Computed values

r2SCAN predicts that Mn5Si2B (I4/mcm, No. 140) has a mass density of 6.17 g cm⁻³, an E_coh of 4.25 eV/atom and a N(EF) of 0.588 per eV per atom. r2SCAN+rVV10 predicts that SrSn4 (R-3m) (no spin) has an E_form of -0.3 eV/atom. r2SCAN predicts that CaScCF (R-3m, No. 166) has a mass density of 2.80 g cm⁻³, an E_coh of 5.24 eV/atom and a N(EF) of 0.105 per eV per atom. r2SCAN predicts that Sc2Mg3Co3 (R-3m, No. 166) has an E_form of -0.1 eV/atom. HSE06 gives SrCuZnF7 (P21/c, No. 14) a magnetic moment of 0.0 μB per atom. r2SCAN predicts that Mn2CoSi3 (P212121, No. 19) has a calculated bandgap of 0.0 eV. r2SCAN predicts that Ga2Ge3N4 (P-1) has a mass density of 5.53 g cm⁻³, an energy above the lowest-energy combination of other phases of 93 meV/atom and an E_coh of 4.31 eV/atom. HSE06 predicts that Na2CuP (Cmcm, No. 63) has a calculated bandgap of 1.3 eV. r2SCAN predicts that BaCo8RuSi4 (110) (I4/mcm, No. 140) has a surface energy γ of 1.7 J/m2. r2SCAN gives K4LiSn2N3 (P212121, No. 19) a magnetic moment of 0.0 μB per atom. PBEsol predicts that Li3Co4Ni3Ga8 (Cmmm, No. 65) (remark: the magnetic order is undecided) has a magnetic moment of 0.0 μB per atom. r2SCAN+rVV10 gives Sn3Sb2Te6 (R-3m, No. 166) a mass density of 6.40 g cm⁻³, an energy above the lowest-energy combination of other phases of 2 meV/atom and an E_coh of 3.03 eV/atom. r2SCAN gives ScCo4Be8 (I4/mmm) an incompressibility of 140 GPa. r2SCAN+U+rVV10 predicts that Bi2Co2O5 (Pca21) has a volume per atom of 15 Å3/atom. r2SCAN predicts that NiCu7 (Fm-3m, No. 225) has a volume per atom of 11 Å3/atom. r2SCAN predicts that Li2Mn3Ga2Te8 (F222, No. 22) has an E_form of -0.5 eV/atom. r2SCAN gives SrCuO3 (Pm-3m, No. 221) a volume per atom of 11 Å3/atom. r2SCAN gives AgFe3S5 (P21) a mass density of 3.78 g cm⁻³, an energy above the lowest-energy combination of other phases of 55 meV/atom and an E_coh of 3.97 eV/atom. HSE06 predicts that Zn4O2NF (P21/m, No. 11) has a calculated bandgap of 2.3 eV. the RPA on formation and cohesion (on r2SCAN's orbitals) predicts that SrZrAs2 (R-3m) has a RPA cohesive energy of 4.55 eV/atom. HSE06 predicts that CuSn(OH)6 (P-1, No. 2) has a calculated bandgap of 3.9 eV. r2SCAN gives Sr2LaSi (Pnma) a mass density of 3.75 g cm⁻³, an energy above the lowest-energy combination of other phases of 127 meV/atom, an E_coh of 3.34 eV/atom and a N(EF) of 0.33 per eV per atom. r2SCAN+U+rVV10 predicts that Al2WMoO4Cl8 (C2/m, No. 12) has an incompressibility of 45 GPa. r2SCAN predicts that Zn2MoO5 (C2/m, No. 12) has an E_form of -1.9 eV/atom. r2SCAN+U+rVV10 predicts that Fr4MnCl6 (10-11) (R-3c, No. 167) (treated as non-magnetic) has a surface energy γ of 0.3 J/m2. r2SCAN+U predicts that RuV2O5 (R-3m) has a magnetic moment of 0.0 μB per atom. r2SCAN gives the (110) surface of NbAs (I41md) an electron work function of 4.0 eV. r2SCAN+rVV10 gives Au3TaSe4 (P-43m, No. 215) a modulus of elasticity in shear of 16 GPa and a Young's modulus of 43 GPa. r2SCAN predicts that the (113) surface of CaMn2Ge2H (P4/mmm) has a surface energy γ of 1.1 J/m2. HSE06 gives Ba3Mn4Zn4As4Te5 (P42/mmc, No. 131) a calculated min. direct gap of 1.24 eV and a calculated E_gap with SO coupling of 1.16 eV. r2SCAN+U predicts that Mn2O3(OH) (Pm, No. 6) has a largest local moment of 3.26 Bohr magnetons, a saturation magnetisation μ_0M_s of 0.00 T and an E(lowest non-FM order) − E(FM) of -19 meV per magnetic atom. r2SCAN+U predicts that AlGeTaO6 (P42nm, No. 102) has a mass density of 6.97 g cm⁻³.